Calculated properties

WC gives the (001) surface of Li4NH (space group I41/a) (4.9 Å film) a CBM depth below vacuum of 1.34 eV. hybrid DFT (HSE06) gives Al3As4In3PSb (space group Cm, no. 8) a calculated E_gap of 1.47 eV. HSE06@PBE gives the (001) monoclinic AlGaO3 surface (space group C2/m, no. 12) (22.2 Å thick film) a CBM depth below vacuum of 4.26 eV. DFT (PBE) predicts that the (11-20) CNNb4S2 surface (space group P-3m1, no. 164) (8.3 Å thick film) has a mean nearest-neighbour (NN) spacing of 2.237 Å, an extent of the slab's atomic coordinates along the surface normal of 7.033 Å and a shortest interatomic distance of 2.043 Å.